DFT results

At the PBE level, Mn3O8Zn2 (space group P6_3mc) (remark: doubtful: it includes the strain energy of another functional's geometry) shows a formation enthalpy of -1.64 eV atom⁻¹. According to r²SCAN+rVV10, a 2D form of Hf3S2Se4Te2Zr (remark: doubtful: it includes the strain energy of another functional's geometry) has a formation enthalpy of -1.42 eV atom⁻¹. According to PBE, Al3As3InP (space group Pmm2) has a formation enthalpy of -0.44 eV atom⁻¹. At the r²SCAN+rVV10 level, a sheet of InCr3O4Cl4 (space group Pmm2) (1 layer) (remark: doubtful: it includes the strain energy of another functional's geometry) shows a formation enthalpy of -1.91 eV atom⁻¹. According to MACE-MPA-0 (machine-learned potential), HgMg5SSe3Te2 (space group Cm) has a formation enthalpy of -0.98 eV atom⁻¹. At the PBEsol level, C14 Al2Hf (space group P6_3/mmc) shows a formation enthalpy of -0.45 eV atom⁻¹. At the r²SCAN+rVV10 level, Ge3O8Ti (space group Imm2) (remark: doubtful: it includes the strain energy of another functional's geometry) shows a formation enthalpy of -2.05 eV atom⁻¹. At the LDA level, ordered In0.75Ga0.25Sb (space group P-43m) shows a formation enthalpy of -0.08 eV atom⁻¹. According to rSCAN, C6PbSi5 (space group Cm) (remark: doubtful: it includes the strain energy of another functional's geometry) has a formation enthalpy of 0.05 eV atom⁻¹. According to PBE+D3(BJ), Cl2HfN2Zr (space group C2/m) has a formation enthalpy of -1.95 eV atom⁻¹. According to vdW-DF-cx, a 2D form of BiSbSe2Te (space group C2/m) (1-layer-thick film) (remark: doubtful: it includes the strain energy of another functional's geometry) has a formation enthalpy of -0.20 eV atom⁻¹. At the LDA level, Si3CGe2 (space group I-4m2) (remark: doubtful: it includes the strain energy of another functional's geometry) shows a formation enthalpy of 0.30 eV atom⁻¹.